r2SCAN+rVV10 gives rhombohedral LiCuF2 (space group No. 166) a calculated density of 4.44 g/cc, a decomposition energy ΔEd (compound minus competing phases) of 58 meV atom⁻¹ and an atomization energy per atom of 4.12 eV per atom.
HSE06 gives trigonal Pb2(BO3)I (space group No. 150) a computed VBM–CBM gap of 3.90 eV.
r²SCAN gives tetragonal BaAu3Ga (space group No. 129) a flat-surface absorptance averaged over the solar spectrum of 41 %, a localized surface plasmon resonance quality factor −ε1/ε2 at 250 nm of 0.03, a R(250 nm) of 33 %, a luminous transmittance in daylight (10 nm film) of 33 %, a polarization contrast in reflectance at 250 nm of 4 points and a second-largest principal plasma energy ħω_p as a fraction of the largest of 0.68.
r2SCAN+rVV10 gives trigonal Zn2GaSbSe2 (space group No. 156) an atomic volume of 24.6 Å³/atom.
r²SCAN gives LuCuS2 (space group R3m) a calculated density of 6.28 g/cc, a decomposition energy ΔEd (compound minus competing phases) of 59 meV atom⁻¹ and an atomization energy per atom of 5.03 eV per atom.
r²SCAN gives monoclinic Ag4CoScO4 (space group No. 10) an atomic volume of 12.5 Å³/atom.
r2SCAN+rVV10 gives AuScHCl (space group Cmc21) an atomic volume of 16.5 Å³/atom.
HSE06 predicts that rhombohedral PbZr(BO3)2 (space group No. 148) has a computed VBM–CBM gap of 5.44 eV.
r²SCAN predicts that Ag3Ir(CN)6 (space group Cm) (no spin) has a formation energy of 0.35 eV per atom.
r²SCAN predicts that CsBaF3 (space group R-3) has a computed Eg (direct) of 6.49 eV.
r2SCAN+rVV10 predicts that Rb3LuF6 (space group I4/mmm) has an atomic volume of 22.1 Å³/atom.
at 0 K, r2SCAN gives PbLaOF3 (space group R3m) a maximum clamped Pockels coefficient r^S of 8.92 pm/V, a constant-strain EO figure of merit n³r in the most favorable direction of 54.2 pm/V and a maximum ratio of clamped n³r to the dielectric constant in the field direction of 3.10 pm/V.
r²SCAN predicts that Pt2SeS (space group P-4m2) has a calculated density of 10.35 g/cc, a decomposition energy ΔEd (compound minus competing phases) of 23 meV atom⁻¹ and an atomization energy per atom of 4.66 eV per atom.
r²SCAN gives Ca9P (space group P-3m1) an optical transmission window width above the lowest-energy plasmon of 0.00 eV, a spectral width of the hyperbolic region of 0.00 eV, a chroma C* of 14, a L* of 78, a red–green coordinate a* of 0.00 and a b* of 14.
r2SCAN, of the electrons alone, at long wavelengths gives orthorhombic aluminum phosphate (space group No. 20) an optical birefringence of 0.006 and a refractive index n of 1.494. Experiment gives AlPO4 (berlinite, P3121) a refractive index of 1.524 (mean of ordinary and extraordinary indices, wavelength not clearly stated).
r2SCAN, harmonic predicts that tetragonal CsRb2SiF7 (space group No. 127) has a r2SCAN ratio of the top to the bottom of the first phonon gap (1 if gapless) of 1.14, an ω_max (r2SCAN) of 786 cm⁻¹, a lowest zone-centre optical mode frequency calculated with r2SCAN (negative if imaginary) of 52 cm⁻¹, a r2SCAN Rb-projected mean phonon frequency ⟨ω⟩ of 83 cm⁻¹, a one-dimensional root-mean-square displacement of rubidium at 298 K from r2SCAN of 0.134 Å and a one-dimensional root-mean-square displacement of rubidium at 0 K from r2SCAN of 0.0515 Å.